Calculated properties

Compound & Space group & Theory & Remark & Mixing energy relative to Zn8S3O2SeTe2 and Mg8S3O2SeTe2 in the Pmm2 structure [meV per atom] \\
\hline
Mg4Zn4S3O2SeTe2 & Pmm2 & WC & doubtful: it includes the strain energy of another functional's geometry & 7.580 \\